monoclinic Gd₂HgO₄(111) surface (space group C2/m) by r2SCAN → specific surface energy 0.74 J/m^2
tetragonal Cu₄SiP₈(101) surface (space group I4₁/a) by r2SCAN+rVV10 → specific surface energy 1.05 J/m^2
Ac2SnTe (space group I41/amd), (001) surface by r2SCAN+rVV10 → specific surface energy 0.64 J/m^2
Zr3AsTe3 (space group P21/m), (100) surface by r2SCAN → specific surface energy 0.34 J/m^2
trigonal Ti₃Ni₄Ga₂(011̄2) surface (space group P3̄m1), non-spin-polarized by r2SCAN → specific surface energy 2.14 J/m^2
triclinic BiNi₂SbO₆(001) surface (space group P1̄) by r2SCAN+U+rVV10 → specific surface energy 1.36 J/m^2
orthorhombic Ta₃W(001) surface (space group Immm) by r2SCAN → specific surface energy 2.89 J/m^2
kesterite Cu₂BeSnSe₄(100) surface by r2SCAN → specific surface energy 0.65 J/m^2
cubic Laves phase LaIr₂(111) surface by r2SCAN → specific surface energy 1.75 J/m^2
hexagonal YMgAl(202̄1) surface (space group P6̄2m) by r2SCAN → specific surface energy 1.24 J/m^2
orthorhombic Tl₂SeS(001) surface (space group Fmmm) by r2SCAN+rVV10 (remark: may be polar) → specific surface energy 0.62 J/m^2
triclinic Sr₄Hf₃TiO₁₂(110) surface (space group P1̄) by r2SCAN → specific surface energy 1.29 J/m^2